Formula; Space group; Theory; Result
RaEuSi4N7; P63mc; r²SCAN; "EFG tensor eigenvalue Vzz for Ra -0.92 ×10²¹ V/m²; radium electric field gradient (EFG) asymmetry parameter 0.72"
ScTiCuGa; #216; r²SCAN; "Sc 3d orbital occupancy per atom 2.0; Sc 3d-band center vs. EF (occupied states) -1.85 eV; Ti 3d orbital occupancy per atom 2.9; Ti 3d-band center vs. EF (occupied states) -1.38 eV; Cu 3d orbital occupancy per atom 9.7; Cu 3d-band center vs. EF (occupied states) -3.10 eV"
NbF5; #62; r2SCAN+rVV10; shortest Nb–F bond length 1.82 angstrom
SrCuIn2; #63; r²SCAN; "magnitude of the Cu quadrupole coupling constant 7.29 MHz; frequency of the uppermost Cu NQR line 3.72 MHz; EFG tensor eigenvalue Vzz for In 8.66 ×10²¹ V/m²; indium electric field gradient (EFG) asymmetry parameter 0.50; magnitude of the In quadrupole coupling constant 162 MHz; frequency of the uppermost In NQR line 26.4 MHz"